Computed values

A pair made of Si-site vanadium and a Si antisite on the C site in 4H-SiC (4H polytype, charge 0, spin 1/2, on the quasi-cubic site of C and the quasi-cubic site of Si, about C1 symmetry, nucleus: Si with 4 C at 1.86 to 1.94 Å, 2.68 Å from the atom with the most spin) was studied in DD-PBE0 on HSE06 geometries (remark: the isotropic part lacks core polarization), where its isotropic ²⁹Si hyperfine parameter A_iso equals -26.5 MHz and its anisotropic ²⁹Si hyperfine constant b (A∥ = a + 2b) equals -0.94 MHz.